Calculated properties

HISS + transition-state theory with r2SCAN prefactors predicts that a-In-Sn-O (In:Sn = 9:1) containing an H_i defect (N = 153 atoms, sample 4) (remark: a learned potential made the glass; the activation energy is too high, to judge by measurements on In-Ga-Zn oxides) has a log10 of the defect's diffusivity in cm²/s (charge +1, at 100 °C) of -16.4, a log10 of the defect's diffusivity in cm²/s (charge +1, at 200 °C) of -13.2, a log10 of the defect's diffusivity in cm²/s (charge +1, at 300 °C) of -11.1 and a log10 of the defect's diffusivity in cm²/s (charge +1, at 400 °C) of -9.7. HSE06 + transition-state theory with r2SCAN prefactors predicts that a-In-Ge-O (In:Ge = 5:1) containing an H_i defect (N = 155 atoms, sample 4) (remark: a learned potential made the glass; the activation energy is too high, to judge by measurements on In-Ga-Zn oxides) has a log10 of the defect's diffusivity in cm²/s (charge +1, at 100 °C) of -16.9, a log10 of the defect's diffusivity in cm²/s (charge +1, at 200 °C) of -13.7, a log10 of the defect's diffusivity in cm²/s (charge +1, at 300 °C) of -11.7 and a log10 of the defect's diffusivity in cm²/s (charge +1, at 400 °C) of -10.2. DD-PBE0 + transition-state theory with r2SCAN prefactors predicts that interstitial H in amorphous In-Ga-Zn oxide (In:Ga:Zn = 2:3:1) (174-atom sample no. 6) (remark: a learned potential made the glass; the activation energy is too high, to judge by measurements) has a log10 of the defect's diffusivity in cm²/s (at 100 °C, Fermi level at the conduction band minimum, with trapping at charge -1) of -25.0, a log10 of the defect's diffusivity in cm²/s (at 200 °C, Fermi level at the conduction band minimum, with trapping at charge -1) of -20.0, a log10 of the defect's diffusivity in cm²/s (at 300 °C, Fermi level at the conduction band minimum, with trapping at charge -1) of -16.8 and a log10 of the defect's diffusivity in cm²/s (at 400 °C, Fermi level at the conduction band minimum, with trapping at charge -1) of -14.5. HSE06 (relaxed in HSE06) + transition-state theory with r2SCAN prefactors gives amorphous indium gallium zinc oxide (In:Ga:Zn = 3:1:2 in atomic ratio) with interstitial hydrogen (averaged across samples) (remark: a learned potential made the glass; the activation energy is too high, to judge by measurements) a log10 of the defect's diffusivity in cm²/s (charge +1, at 100 °C) of -17.5 and a log10 of the defect's diffusivity in cm²/s (charge +1, at 200 °C) of -14.1. HSE06 (relaxed in HSE06) + transition-state theory with r2SCAN prefactors predicts that H in an interstitial position in amorphous In-Ga-Sn-Zn oxide (In:Ga:Sn:Zn = 2:1:1:2) (averaged across samples) (remark: a learned potential made the glass; the activation energy is too high, to judge by measurements on In-Ga-Zn oxides) has a log10 of the defect's diffusivity in cm²/s (charge +1, at 100 °C) of -18.6, a log10 of the defect's diffusivity in cm²/s (charge +1, at 200 °C) of -14.9, a log10 of the defect's diffusivity in cm²/s (charge +1, at 300 °C) of -12.5 and a log10 of the defect's diffusivity in cm²/s (charge +1, at 400 °C) of -10.8. HSE06 (relaxed in HSE06) + transition-state theory with r2SCAN prefactors predicts that H interstitial defect in a low-density amorphous InGaZnO4 network (5.53 g cm⁻³) (N = 168 atoms, sample 6) (remark: a learned potential made the glass; the activation energy is too high, to judge by measurements) has a log10 of the defect's diffusivity in cm²/s (at 100 °C, Fermi level at the conduction band minimum, with trapping at charge -1) of -19.4, a log10 of the defect's diffusivity in cm²/s (at 200 °C, Fermi level at the conduction band minimum, with trapping at charge -1) of -15.9 and a log10 of the defect's diffusivity in cm²/s (at 400 °C, Fermi level at the conduction band minimum, with trapping at charge -1) of -12.0. HSE06 + transition-state theory with r2SCAN prefactors predicts that a-Ga-Zn-O (Ga:Zn = 5:1) containing an H_i defect (N = 174 atoms, sample 2) (remark: a learned potential made the glass; the activation energy is too high, to judge by measurements) has a log10 of the defect's diffusivity in cm²/s (at 100 °C, Fermi level at the conduction band minimum, with trapping at charge -1) of -14.1, a log10 of the defect's diffusivity in cm²/s (at 200 °C, Fermi level at the conduction band minimum, with trapping at charge -1) of -11.5, a log10 of the defect's diffusivity in cm²/s (at 300 °C, Fermi level at the conduction band minimum, with trapping at charge -1) of -9.9 and a log10 of the defect's diffusivity in cm²/s (at 400 °C, Fermi level at the conduction band minimum, with trapping at charge -1) of -8.8.